{"compound": "α-cristobalite SiO₂(101) surface with 4.9 single silanol groups per nm²", "system": "band of the antisymmetric C-H stretch of CH3 bonded to Si (6 modes per cell) at the reacting site before the step O-SiMe3* + [AlMe2(OiPr)]2 → O-Al2Me3(OiPr)2* + SiMe4 (earlier: SiMe3(NMe2) binds at O-H and loses NMe2 as HNMe2), slab model with a cell area of 1.6 nm²", "method": "r²SCAN+rVV10", "mean length of the stretching bonds [Å]": 1.095, "Cartesian force constant between the bond's two atoms (along the bond) [eV/Å²]": 30.0}